Calculated properties

W(110) (bare) against a-Si3N4 terminated by NH2 at 4.3 per nm² and NH at 4.3 per nm², initial uptake of dicarbonyl(methylcyclopentadienyl)(nitrosyl)molybdenum with no inhibitor, precursor pressure of 10 Pa; transition-state theory on r²SCAN+rVV10 (no better than guessing on published processes) (remark: this method missed its lab check on sticking probabilities; first steps on ideal surfaces, not a film's selectivity; one patch of a glass that a learned potential made; the slab has a lower form; this approach missed its lab check on selectivity; uptake on W(110) may be too high); log10 of the uptake rate on W(110) over that on Si3N4 (150 °C) 11.4; log10 of the uptake rate on W(110) over that on Si3N4 (250 °C) 10.3; log10 of the uptake rate on W(110) over that on Si3N4 (350 °C) 9.5
bixbyite In2O3 (Ia-3), N on O's site next to a vacancy of In, charge +4, C1 symmetry, local vibrational mode: the highest of 6 found about its light atoms; r²SCAN (remark: further local modes may be missing); share of the mode's kinetic energy (on the defect's N) 0.71; share of the mode's kinetic energy (on an O 1.23 Å from the defect's N) 0.17; share of the mode's kinetic energy (on an O 1.24 Å from the defect's N) 0.12; angle of the motion from a ⟨110⟩ direction (for the defect's N) 11 degrees